Calculated properties

formula  symmetry  functional  result
BaCaSn  P4/nmm  r²SCAN  mean Bader basin volume (Ba) 35.1 Å³; mean Bader basin volume (Ca) 16.9 Å³; mean Bader basin volume (Sn) 64.9 Å³
YCoRhGe2  I-4m2  r²SCAN  calculated band gap 0.0 eV